Simulation summary

According to PBEsol on rescaled r2SCAN geometries, a free-standing 0.45 nm diameter [100] nanowire of platinum monosilicide (space group Pnma, orthorhombic) (6-atom Pt3Si3 repeat unit) (remark: this method missed its lab check on elements' work functions; partly reconstructed from the ideal cut; counted from a Fermi level inside its gap) has a WF of 4.61 eV.